Simulation summary

[DFT-PBEsol] V3ZrSi2Ge2 in Pm: average of the 7 shortest interatomic distances from the V site = 2.583 Å